When RbBa2TaO5 [Immm] is calculated with PBEsol (remark: doubtful), the electron band mass is 1.61 m_e.
We ran PBEsol on the neutral V_Zr defect (site 1 of 3) in rhombohedral Zr6NbC7 [R-3m] (42-atom cell) (remark: doubtful: the cell's symmetry or starting geometry may have kept it from a lower structure) and found that its density of states N(E) averaged over approximately E_F ± 0.4 eV is 0.303 states/eV per atom.
We ran r2SCAN+D3(BJ)-ATM on the neutral V_Al defect (site 4 of 8) in monoclinic Al8PAs5Sb2 [Cm] (32-atom cell, from the pure elements) (remark: doubtful) and found that its ΔE_f is 3.51 eV.
We ran AM05 on orthorhombic Sr2TeSe5 [Cmm2] and found that its hole eff. mass (directional harmonic avg.) is 0.426 m_e and its mixing energy relative to SrTe3 and SrSe3 in the P-421m structure is -34.88 meV/atom.
When a (110)-oriented tetragonal Ag2SiAs2 surface [I-42d] (12.0 Å film) is calculated with r2SCAN, the ionization energy is 5.19 eV.
When the neutral Pd_Au defect in trigonal PdAuSnBi [P3m1] (36-atom cell, from the pure elements) is calculated with PBEsol, the ΔE_f is -0.47 eV.
We ran HSE06 on Cd substituting for Al in YPt2Al3 [P6/mmm] (1 in 18) and found that its density of states N(E) averaged over approximately E_F ± 0.4 eV is 0.317 states/eV per atom.
We ran HSE12s on Bi substituting for Pt (site 4 of 4) in VPt4S3Se7 [Cm] (12.5% Bi) (remark: doubtful: the cells may differ in a second way, such as a distortion that only some of them made, so their differences needn't come from the stated change) and found that its total magnetization of the cell is 2.93 Bohr magnetons and its highest spin moment of any atom is 1.882 Bohr magnetons.
We ran HSEsol on a (100)-oriented monoclinic Au4Ag3In2 surface [C2/m] (8.8 Å film) (remark: doubtful) and found that its density of states N(E) averaged over approximately E_F ± 0.2 eV is 0.258 states/eV per atom.
We ran PET-MAD-S 1.6 (machine-learned potential) on a (100)-oriented tetragonal AgZn2GaS4 surface [I-42m] (5.5 Å film) and found that its specific surface energy is 0.75 J m⁻².
When a neutral Fe-on-As antisite in Fe3As [Pm-3n] (32-atom cell, Fe-rich) is calculated with MACE-MPA-0 (machine-learned potential), the ΔE_f is 0.12 eV.
We ran SCAN+rVV10 on a (100)-oriented triclinic BaSiTe3 surface [P-1] (5.6 Å film) and found that its EA is 3.54 eV.
When a (11-20)-oriented trigonal Nb3WCN3 surface [P3m1] (7.3 Å film) is calculated with r2SCAN, the density of states N(E) averaged over approximately E_F ± 0.2 eV is 0.514 states/eV per atom.
When the In_Cd defect (site 3 of 3) in monoclinic MgCd3Te4 [Pm] (1 in 12) is calculated with TM (remark: doubtful: the moment doesn't fit the electron count, so bands are partly filled on this k-mesh), the total magnetization of the cell is 0.750 Bohr magnetons and the highest spin moment of any atom is 0.174 Bohr magnetons.
When the Pb_Cd defect in chalcopyrite cadmium germanium arsenide (1 in 8) is calculated with HSE06 (remark: doubtful: it includes the strain energy of another functional's geometry), the energy of substitution is 1.70 eV.
We ran r2SCAN on the Pt_Ag defect in chalcopyrite silver gallium telluride (1 in 10) and found that its a-axis length is 6.348 Å, its c-axis length is 12.07 Å, its average of the 4 shortest interatomic distances from the doping site is 2.626 Å and its ΔV/V (per-atom volumes) is -0.937 %.